Calculated properties

shorted metal-ferroelectric-metal structure of Pca2_1 Hf0.5Zr0.5O2(001) with Mo(110) as top and bottom electrodes, 8 cation planes thick, ordered alloy, bcc Mo strained to fit the film, abrupt single-domain model, polarization counted from cubic fluorite, with 1/2 O added and 1/2 H added for each outermost cation at its top interface, polarized away from the top interface, at the interface that the polarization points toward | r²SCAN+rVV10 (remark: not checked against measurements; the film reconstructed here) | number of contacts from film O to electrode Mo, normalized by interface area 11.4 per nm² | minimum distance between O in the film and Mo in the electrode 2.11 Å | mean interfacial bond length between film O and electrode Mo 2.17 Å | number of contacts from film Hf to electrode Mo, normalized by interface area 13.9 per nm² | minimum distance between Hf in the film and Mo in the electrode 2.78 Å | mean interfacial bond length between film Hf and electrode Mo 3.28 Å
product complex of the gas-phase protolysis Rh(CH2CHCH2)3 + HN(CH3)2 → Rh(CH2CHCH2)2(N(CH3)2) + CH3CHCH2, 2S+1 = 1 | ωB97X-D3(BJ) | H-C bond distance (bond that forms during the reaction) 1.10 Å | H–C Mayer BO (bond made in the reaction) 0.95
gaseous MoHCl2⁺, triplet, cation of: dichlorohydridomolybdenum | ωB97X-D3(BJ) | harmonic vibrational wavenumber (mode 1 of 6, in increasing order) 91 cm^-1 | harmonic vibrational wavenumber (mode 2 of 6, in increasing order) 174 cm^-1 | harmonic vibrational wavenumber (mode 3 of 6, in increasing order) 476 cm^-1 | harmonic vibrational wavenumber (mode 4 of 6, in increasing order) 483 cm^-1 | harmonic vibrational wavenumber (mode 5 of 6, in increasing order) 570 cm^-1 | harmonic vibrational wavenumber (mode 6 of 6, in increasing order) 2071 cm^-1
In-Ga-Zn oxide (amorphous, 2:1:1 metal atomic ratio), O atom (bonded to 2 In and 1 Ga; 3.53 Å from the defect) at an O vacancy holding two H (charge +2; as one H on metal and a hydroxyl; the missing O was bonded to 2 Ga and 1 Zn; nearest metals Ga at 1.8 Å, Ga at 1.9 Å, Zn at 2.1 Å, Ga at 2.5 Å and Ga at 3.7 Å) | LAK on r²SCAN geometries (remark: such values missed their lab check; a learned potential made the glass) | nuclear quadrupole coupling constant C_Q of ¹⁷O -2.71 MHz
nitrided SiO2 on the polar faces of 4H-SiC, O atom (bonded to 2 Si at 1.64 to 1.67 Å with an angle of 122°; 4.5 Å from the defect's centre; 0.9 Å into the amorphous SiO2 from the interface at the Si face (0001) of 4H-SiC) at an O vacancy (charge 0; 3.0 Å into the amorphous SiO2 from the interface at the Si face (0001) of 4H-SiC) in a stack | HSE06 hybrid DFT (remark: one small model of the interface) | net charge on O from ground-state IAO population analysis -0.90 e
isolated system of one neutral bromine atom and one neutral tungsten atom, lowest state found, referenced to the free atoms | scalar-relativistic r²SCAN (remark: not checked against measurements) | interatomic potential at 0.35 Å 8844.3 eV | interatomic potential at 0.4 Å 6039.9 eV | interatomic potential at 0.45 Å 4258.9 eV | interatomic potential at 0.5 Å 3054.9 eV | interatomic potential at 0.6 Å 1597.3 eV | interatomic potential at 0.7 Å 891.0 eV
otherwise H-covered Ge(111), reaction Cl* + H* → HCl(g) (recombinative desorption) at two neighbouring top atoms (Ge-Cl and Ge-H), 1.25 nm² cell | rev-vdW-DF2//r²SCAN+rVV10 (remark: r2SCAN+rVV10 missed its lab check on barriers; no saddle was found) | ΔE‡ 1.95 eV
a-Al2O3 slab with 7.2 surface OH per nm², reaction butanal → C4H7O* + H* (as an enolate), cell footprint 1.11 nm², gas pressure set to 10 Pa | transition-state theory on rev-vdW-DF2//r²SCAN+rVV10 (remark: this method missed its lab check on sticking probabilities; includes a surface proton's move; one patch of a glass that a learned potential made; the slab has a lower form; with estimated vibrations) | log10[k(250 °C)/s⁻¹] for the adsorbed precursor state reacting 3.2
(41-51) twin boundary in A3 Ru | DFT (PBEsol) (remark: not checked against measurements) | W_sep 5.00 J/m2
quartz-type GeO2, Cl_O center | r2SCAN meta-GGA (remark: this charge state isn't settled) | nearest-neighbour distance dNN of Cl (neighbour: Ge), charge +1 2.12 Å | Cl off-site displacement, q = +1 0.35 Å | nearest-neighbour distance dNN of Cl (neighbour: Ge), charge 0 2.15 Å | Cl off-site displacement, q = 0 0.85 Å | nearest-neighbour distance dNN of Cl (neighbour: Ge), charge -1 2.35 Å | Cl off-site displacement, q = -1 1.50 Å
amorphous SiO2 surface with OH at an areal density of 4.1 nm⁻², C atom (in a molecule with no bond to the surface; bonded to 4 C) of intact adsorbed dicobalt hexacarbonyl tert-butylacetylene, θ = 0.69 nm⁻² | HSE06 ΔSCF on r²SCAN+rVV10 geometries (remark: its lab check passed, but had no case like this; one small patch, and a learned potential made the glass; the surface is metastable, as it has a lower form) | carbon 1s ionisation energy referred to the adsorbate-free surface's vacuum level after calibration against a single measured line 290.32 eV
isolated system of one neutral aluminum atom and one neutral potassium atom, vs. Ecm, classical scattering on the repulsive part of V(r), lowest state found | scalar-relativistic MP2 (remark: not checked against measurements) | cross section for momentum transfer at an energy of 100 eV 3.37 Å² | cross section for momentum transfer at an energy of 300 eV 1.73 Å² | cross section for momentum transfer at an energy of 1000 eV 0.749 Å² | cross section for momentum transfer at an energy of 3000 eV 0.315 Å²
gaseous VI, name: vanadium monoiodide | r²SCAN-D4//ωB97X-D3(BJ) (remark: not checked against measurements; a ground state's spin is unsure; probably a little low, as the bonds to iodine come out too short) | VDE of the anion 1.02 eV
Al3Sc (Pm-3m, #221), freestanding 1.89-nm-thick (111)-oriented thin film, slab of 8 atomic layers, ordered O adlayer (3.5 atoms/nm²) on the top surface, 300 K, transport along [1-21] | PBEsol on rescaled r²SCAN geometries (remark: not checked against measurements) | ballistic conductance per unit width G/W 8.23 G₀/nm | ballistic conductance per unit area 0.339 ×10¹⁵ S/m² | ballistic conductance per unit area relative to bulk 0.598 | σ/σ_bulk (same constant τ) 0.330 | fraction of the adsorbate-free film's ballistic conductance along the same lattice direction 0.913
amorphous Ga2O3, O atom (neighbours Ga at 1.83 Å (which has 4 O), Ga at 1.93 Å (4 O), Ga at 2.02 Å (5 O); 2.38 Å from the defect) at an O vacancy (charge 0; the missing O was bonded to 4 Ga; nearest metals Ga at 1.4 Å, Ga at 2.0 Å, Ga at 2.1 Å, Ga at 2.2 Å and Ga at 3.4 Å) | r2SCAN meta-GGA (remark: not checked against measurements; a learned potential made the glass; with the core hole its sign may differ) | initial-state O 1s core-level binding energy shift relative to the O average in the defect-free film 0.36 eV | change in the atom's initial-state O 1s binding energy on introducing the defect 0.52 eV
(Ca, Ti)-codoped w-Al0.67Sc0.33N with Ca on 4.17% and Ti on 4.17% of cation sites, zero stress, one Al28Sc16Ti2Ca2N48 special quasirandom structure (SQS) | r²SCAN+rVV10 | mean Bader net atomic charge on aluminum 2.49 e | mean Bader net atomic charge on scandium 1.88 e | mean Bader net atomic charge on titanium 2.03 e | mean Bader net atomic charge on calcium 1.42 e | mean Bader net atomic charge on nitrogen -2.22 e